Simulation summary

Hf<sub>2</sub>GeO<sub>6</sub> (space group C2/c) by r²SCAN -> compression modulus 215 GPa
Ru<sub>15</sub>Ti<sub>16</sub>Sb (space group Fm-3m) by GGA-PBEsol -> compression modulus 224 GPa
PrCrO3 (space group Pnma) by r²SCAN+U -> compression modulus 189 GPa
CuIrTe2 (space group Pnnm) by r²SCAN+rVV10 -> compression modulus 119 GPa
CoAcSi<sub>3</sub> (space group I4mm) by r²SCAN -> compression modulus 112 GPa
MoKO<sub>3</sub> (space group Pm-3m) by r²SCAN -> compression modulus 209 GPa
Ta4Rh3 (space group P6/mmm) by r²SCAN -> compression modulus 254 GPa
Ta<sub>2</sub>Ti<sub>22</sub>O<sub>49</sub> (space group Pmm2) by r²SCAN+U -> compression modulus 200 GPa